formula & symmetry & system & theory & remark & result \\
\hline
the reaction Si(CH3)3(N(C(CH3)(NCH(CH3)2))(CH(CH3)2))* → iPr-amd* + Si(CH3)3* on Co(0001) & - & iPr-amd: N,N'-diisopropylacetamidinate & rev-vdW-DF2 & not checked against measurements & reaction energy (each species adsorbed separately) -1.12 eV \\
OH-covered monoclinic HfO2(-111) (2.3 terminal OH nm⁻², 2.3 bridging OH nm⁻²) & - & band of the O-H stretch of OH bonded to Hf (one mode per cell) at the reacting site before the step O-H* + SiMe3Cl → O-SiMe3* + HCl, 1.3 nm² cell & PBEsol & not checked against measurements & infrared intensity (per cell, field normal to the surface) 10 km/mol \\
a-InGaZnO4 obtained at a quenching rate of 3 K ps⁻¹ & - & O atom (bonded to 2 In and 1 Zn; 3.16 Å from the defect) at interstitial H (charge -1; as a hydroxyl; nearest metals Ga at 2.5 Å, Zn at 2.5 Å, In at 2.6 Å, In at 2.6 Å and Zn at 3.3 Å) & LAK on r²SCAN geometries & such values missed their lab check; a learned potential made the glass; it may ionize in a larger cell; metals trap two of the electrons, and in HSE06 such forms are almost never as stable as charge +1 & quadrupole coupling C_Q of ¹⁷O 3.76 MHz \\
polar orthorhombic (Pca21) HfO2 with N on 3.12% of the anion sites and F on 3.12% of the anion sites & - & stress-free, Hf32O60N2F2 cell & r²SCAN+rVV10 & - & volume per cation site 33.26 Å³; mean polar displacement of the anions from their fluorite sites 0.282 Å \\
vacant O site in amorphous In–Ga–Zn oxide (In:Ga:Zn = 1:1:2) & - & 162-atom sample no. 3 & HSE06 & a learned potential made the glass; not checked against measurements; the RPA puts such levels lower in energy & transition level below conduction band (+2/0, between each charge's most stable site) -0.24 eV \\
zinc-blende AlAs & F-43m & interstitial P, in the lowest form on its migration path & HSE06 & a rival form or path lies close; a doubtful electronic state; not checked against measurements & relaxation volume (charge +1, Fermi level at the valence band top) 20.9 Å³; relaxation volume (charge +1, Fermi level at the conduction band bottom) 17.4 Å³ \\
gas-phase reaction WCl4⁻ → WCl3 + Cl⁻ & - & - & ωB97M-V//ωB97X-D3(BJ) & not checked against measurements & dissociation energy at 0 K 2.51 eV \\
silanol-terminated SiO2(101) in the α-cristobalite structure, αOH = 4.9 OH/nm² (single silanols only) & - & reaction Hf-O-H* + GaMe3 → Hf-O-GaMe2* + CH4 (next cycle's ligand exchange; following O-H* + HfCl4 → O-HfCl3* + HCl and then O-HfCl3* + H2O → O-HfCl2(OH)* + HCl and then O-HfCl2(OH)* + H2O → O-HfCl(OH)2* + HCl and then O-HfCl(OH)2* + H2O → O-Hf(OH)3* + HCl; the grafted Hf is bonded to one O and one OH of the surface), 1.63 nm² cell & transition-state theory on HSE06-D3(BJ)//r²SCAN+rVV10 & r2SCAN+rVV10 missed its lab check on barriers & log10 of the rate of crossing the barrier in s⁻¹ (from the gas at 1 Torr, per free site, 100 °C) 0.5; log10 of the rate of crossing the barrier in s⁻¹ (from the gas at 1 Torr, per free site, 200 °C) 0.3; log10 of the rate of crossing the barrier in s⁻¹ (from the gas at 1 Torr, per free site, 300 °C) 0.1; log10 of the rate of crossing the barrier in s⁻¹ (from the gas at 1 Torr, per free site, 400 °C) 0.0; log10 of the rate constant of crossing the barrier in s⁻¹ (from the adsorbed state, 100 °C) 2.4; log10 of the rate constant of crossing the barrier in s⁻¹ (from the adsorbed state, 200 °C) 4.5 \\